Simulation summary

Crystal  Symmetry  System  Theory  Remark  Result
SrY2F8  P4/mmm  neutral F vacancy, 33-atom cell  DFT-PBEsol  -  net spin magnetization integrated over the cell 1 μB; maximum local spin moment 0.062 μB
Ba2HfTe4  P21/m  neutral Hf vacancy, 28-site supercell  TASK  -  net spin magnetization integrated over the cell 2 μB; maximum local spin moment 0.359 μB
Cs2MnSe2  Ibam  P substituting for Se, 1 in 12  DFT-r2SCAN  not the ground state  net spin magnetization integrated over the cell 29 μB; maximum local spin moment 4.448 μB
SrBiAsO5  P-1  neutral Sr vacancy, 32-site supercell  DFT (LDA)  -  net spin magnetization integrated over the cell 0.000 μB; maximum local spin moment 0.000 μB
wolframite-type MgMoO4  -  Zr incorporated on the Mo sublattice, doped with 12.5% zirconium  DFT-PBEsol  -  net spin magnetization integrated over the cell 2 μB; maximum local spin moment 0.333 μB
Rb2GeClBr3  Immm  neutral Br vacancy (6-fold site), 35-site supercell  DFT-PBEsol  -  net spin magnetization integrated over the cell 1 μB; maximum local spin moment 0.074 μB
wurtzite-derived BeSiN2  -  Co incorporated on the Be sublattice, on 1 of 8 sublattice sites  DFT-PBEsol  -  net spin magnetization integrated over the cell 3 μB; maximum local spin moment 2.149 μB
In2PAs  P3m1  neutral As vacancy (site 3 of 4), 48-atom cell  DFT-PBEsol  doubtful: the moment doesn't fit the electron count, so bands are partly filled on this k-mesh  net spin magnetization integrated over the cell 0.869 μB; maximum local spin moment 0.075 μB
AgNiSO4F  P-1  neutral Ni antisite on the S site, 32-site supercell  MS-PBEl  -  net spin magnetization integrated over the cell 2 μB; maximum local spin moment 1.692 μB
TiAu2  I4/mmm  Rh incorporated on the Ti sublattice, on 1 of 9 sublattice sites  DFT-PBEsol  doubtful  net spin magnetization integrated over the cell 1.738 μB
MgAl10O16  R3m  neutral Mg antisite on the Al site (site 3 of 6), 27-site supercell  DFT-PBEsol  -  net spin magnetization integrated over the cell 1 μB; maximum local spin moment 0.108 μB
In5AlAs2Sb4  Pm  Hf incorporated on the In sublattice (site 1 of 5), on 1 of 10 sublattice sites  DFT-HSE06  doubtful  net spin magnetization integrated over the cell 0.500 μB; maximum local spin moment 0.199 μB
orthorhombic MgGeN2  Pna21  Mn substituting for Ge, 1 in 8  rSCAN  -  net spin magnetization integrated over the cell 3 μB; maximum local spin moment 2.737 μB
KNaSr2Br6  R3  neutral Br vacancy (site 2 of 2), 30-atom cell  DFT-PBEsol  -  net spin magnetization integrated over the cell 1 μB; maximum local spin moment 0.055 μB
Ca2VN3  Cmc21  neutral vanadium interstitial, 36-site supercell  DFT (LDA)  -  net spin magnetization integrated over the cell 1 μB; maximum local spin moment 0.648 μB
In5Ga3Te2Se6  P1  Bi substituting for Se (site 3 of 6), 1 in 12  B1WC  doubtful  net spin magnetization integrated over the cell 0.500 μB; maximum local spin moment 0.140 μB